Calculated properties

With PBE+U, we obtain for Fe3VO6 (R-3) a magnetization M of 0.3 μ_B/atom.
With DFT-HSE06, we obtain for Ba2P2PoS5 (P-1) a calculated smallest direct gap of 2.33 eV.